{"compound": "zirconium boride", "space_group": "P6/mmm", "system": "AlB2-type structure, in shear on (10-10) along [0001], other stresses relaxed", "method": "r2SCAN", "shear modulus (at small strain) [GPa]": 257}
{"compound": "the reaction SiHN(CH3)2* → SiN(CH3)2* + H* on Co/Si-terminated CoSi(100)", "method": "harmonic transition-state theory on rev-vdW-DF2", "remark": "this method missed its lab check on barriers", "log10 of the forward rate constant in s⁻¹ (200 °C)": 9.7, "log10 of the forward rate constant in s⁻¹ (300 °C)": 10.4, "log10 of the forward rate constant in s⁻¹ (400 °C)": 10.9}